Formula & Space group & Case & Method & Result \\
\hline
Ir4Mn & C2/m & at 4 GPa & DFT-PBEsol & density of electronic states g(E) within roughly 0.4 eV on either side of the Fermi level 0.937 states/eV per atom; maximum local spin moment 2.139 μB \\
BaMn$_2$PSb & I4mm & spins alternating (100) planes & DFT-r2SCAN & magnetic moment 0.00 Bohr magnetons per atom \\
Cu$_2$Ga$_3$Sn & Cmmm & - & DFT-PBEsol & min. optical phonon freq. at Γ (imag. as negative) -44.91 cm⁻¹ \\
COSe & R3m & - & HISS & electron effective mass 1.32 m_e \\